Simulation summary

CaRb2H4 (space group I4/mmm, #139), under biaxial strain of -3% in the (110) plane, other dimensions fixed by DFT (r2SCAN) → electron effective mass 0.77 electron masses
ZrHfS4, two-dimensional (2D) nanosheet, +0.8% uniaxial strain along the shortest lattice vector by DFT (LDA) (remark: doubtful) → electron effective mass 0.39 electron masses
HfGeSi2O8 (space group Immm, #71) by DFT (r2SCAN) → electron effective mass 0.40 electron masses
InKTe2 (space group I4/mcm, #140) by DFT (LDA) → electron effective mass 0.24 electron masses
Al2PAs (space group P3m1, #156) by revPBE+D3(BJ) → electron effective mass 0.32 electron masses
HfSi3O8 (space group C2) by DFT (PBEsol) → electron effective mass 0.60 electron masses
VMn2BiO7 (space group Cm, #8), +2% isotropic strain within the (001) plane by LAK → electron effective mass 0.87 electron masses
LuYO3 (space group P-3m1, #164) by optB88-vdW → electron effective mass 0.84 electron masses
CaBrCl (space group P2/m, #10), -2.4% isotropic strain within the (001) plane by DFT (PBEsol) → electron effective mass 0.69 electron masses
NbLi2SbO6 (space group R-3, #148) by DFT (PBE) → electron effective mass 0.69 electron masses
Sc2GaAlO6 (space group P-6m2), at 8 GPa by DFT (PBE) → electron effective mass 0.60 electron masses
BaSi2O5 (space group C2/m, #12) by DFT (PBE) → electron effective mass 0.49 electron masses
Y2GeSiO7 (space group Cm, #8), under uniaxial strain of +3% in the [001] direction by DFT (r2SCAN) → electron effective mass 0.48 electron masses
AlCo4CuSe8 (space group F-43m, #216), under uniaxial strain of -1% in the [111] direction by DFT (PBE) (remark: doubtful: the gap is so narrow that the bands may be inverted) → electron effective mass 0.46 electron masses
GeSn2N4 (space group P21/m, #11) by DFT (PBE) → electron effective mass 0.11 electron masses
Zr3HfO8 (space group Pm, #6), +1.2% isotropic strain within the (001) plane by DFT (PBEsol) (remark: doubtful) → electron effective mass 1.70 electron masses